Si vacancy near the SiO2-covered polar faces of 4H-SiC, 5.8 Å from interface 1 toward the 4H-SiC bulk, Si face (0001) of 4H-SiC in contact with SiO2, C-coordinated site, CN = 4
functional: hybrid DFT (HSE06)
remark: one site in one model; the defect moves or rebonds away from this site
spin-only total magnetic moment of the supercell, charge state +1: 1 μ_B
shortest C–C internuclear distance across the vacancy with defect charge q = +1: 1.52 Å
Hirshfeld spin population of the most spin-polarized atom, C, charge state +1: 0.47 μ_B

O vacancy with added H near the amorphous SiO2/amorphous InGaZnO4 interface, at a depth of 5.6 Å in amorphous SiO2 from interface 1
functional: hybrid DFT (HSE06)
remark: one site in one model; the passivant doesn't stay bonded at the defect; its depth differs with its charge
spin-only total magnetic moment of the supercell, charge state +2: 1 μ_B
nearest-neighbor distance of the H atom, to O, charge state +2: 0.991 Å
IAO atomic charge of H for the defect in charge state +2: 0.41 e
Hirshfeld spin population of the most spin-polarized atom, Si, charge state +2: 0.71 μ_B

Si dangling bond (backed by three O) with added H near the interface of SiO2 on Si(001), at a depth of 3.1 Å in amorphous SiO2 from interface 1
functional: hybrid DFT (HSE06)
remark: one site in one model
spin-only total magnetic moment of the supercell, charge state 0: 0.00 μ_B

an O vacancy near the interface of amorphous Al2O3 on amorphous InGaZnO4, 3.2 Å into the amorphous Al2O3 from interface 1, at a site bonded to 4 Al
functional: hybrid DFT (HSE06)
remark: one site in one model; the defect moves or rebonds away from this site
spin-only total magnetic moment of the supercell, charge state +2: 0.00 μ_B
shortest Al–Al internuclear distance across the vacancy with defect charge q = +2: 2.77 Å